Calculated properties

compound & space group & system & method & result \\
\hline
vanadium(IV) sulfide & P-3m1, #164 & with the lattice vectors of SeS2 & rev-vdW-DF2 & density of states within about 0.2 eV of the Fermi level 0.836 states/eV per atom; mean Fermi velocity 1.336 10⁵ m/s; spin polarisation near the Fermi level 89.97 %; largest spin moment on one atom 1.166 μB \\
Ba4Pd & Fdd2 & on the lattice of Ba4Ni & PBEsol & density of states within about 0.2 eV of the Fermi level 0.878 states/eV per atom \\
AuMgBi & P3m1, #156 & - & PBEsol & density of states within about 0.2 eV of the Fermi level 0.383 states/eV per atom; mean Fermi velocity 8.437 10⁵ m/s \\
WPt4 & I4/m, #87 & - & HSE06 & density of states within about 0.2 eV of the Fermi level 0.586 states/eV per atom \\